With r2SCAN shifted to the HSE06 gap, we obtain for weberite-type La<sub>3</sub>NbO<sub>7</sub> (Pnma, orthorhombic) a n<sub>a</sub>(589 nm) of 2.10, a n<sub>b</sub>(589 nm) of 2.16 and a refractive index for 589 nm light polarised parallel to the c-axis of 2.12.
With r2SCAN+rVV10 shifted to the HSE06 gap, we obtain for PdGa<sub>2</sub>Br<sub>8</sub> (C2/m, monoclinic) a 589 nm refractive index for polarization 30° off the c-axis of 1.93, a n<sub>b</sub>(589 nm) of 2.07 and a RI at 589 nm (vibration direction 34° from a) of 2.25.
With r2SCAN shifted to the HSE06 gap, we obtain for LiTlPbO4 (Imma) a n<sub>a</sub>(589 nm) of 2.22, a n<sub>b</sub>(589 nm) of 2.20 and a refractive index for 589 nm light polarised parallel to the c-axis of 2.22.
With r2SCAN+U shifted to the HSE06 gap, we obtain for SnVO<sub>4</sub> (I4<sub>1</sub>md, tetragonal) a real part of the refractive index at 589 nm with the electric field perpendicular to c of 2.35 and a refractive index for 589 nm light polarised parallel to the c-axis of 2.40.
With r2SCAN+rVV10 shifted to the HSE06 gap, we obtain for ScInSnCl<sub>6</sub> (P312, trigonal) a real part of the refractive index at 589 nm with the electric field perpendicular to c of 2.10 and a refractive index for 589 nm light polarised parallel to the c-axis of 2.01.
With r2SCAN shifted to the HSE06 gap, we obtain for ordered Hf<sub>0.875</sub>Zr<sub>0.125</sub>O<sub>2</sub> (P-1, triclinic) a 589 nm refractive index for polarization 44° off the c-axis of 2.06, a RI at 589 nm (vibration direction 52° from b) of 2.12 and a RI at 589 nm (vibration direction 48° from a) of 2.13.
With r2SCAN shifted to the HSE06 gap, we obtain for RbNaTlF3 (P21/m) a RI at 589 nm (vibration direction 15° from a) of 1.64, a 589 nm refractive index for polarization 32° off the c-axis of 1.65 and a n<sub>b</sub>(589 nm) of 1.82.
Calculations on CdInBr<sub>3</sub> (Pnma, orthorhombic) with r2SCAN+rVV10 shifted to the HSE06 gap yield a n<sub>a</sub>(589 nm) of 2.35, a n<sub>b</sub>(589 nm) of 2.37 and a refractive index for 589 nm light polarised parallel to the c-axis of 2.34.